Calculated properties

## hexagonal GdPdAl
MACE-MPA-0 (machine-learned potential) results
elastic modulus C44: 49.93 GPa
Poisson's ratio from the Hill-averaged bulk and shear moduli: 0.318
longitudinal sound speed in the polycrystalline material: 4.007 km s⁻¹
vt (polycrystal): 2.072 km s⁻¹
θD from the mean sound velocity: 251.4 K